Calculated properties

According to DFT (r2SCAN), rhombohedral Al4C3 has a hole effective mass mh* harmonically averaged over directions of 0.740 m0.

According to DFT (PBEsol), TiCuAl [F-43m] has a Hill shear modulus of 63.59 GPa, an E_VRH of 162.1 GPa, an elastic tensor component C11 of 201.1 GPa, an elastic tensor component C12 of 79.32 GPa, an elastic tensor component C44 of 65.46 GPa and a Hill-averaged Poisson ratio of 0.275.

According to DFT (PBE), AlB2-type YB2 [P6/mmm] has a N(E) within ~0.2 eV of EF of 0.321 states/eV per atom and a mean carrier speed at the Fermi energy of 6.049 10⁵ m/s.

At the vdW-DF2 level, KLiS [F-43m] shows an atomic volume of 27.2 Å^3/atom.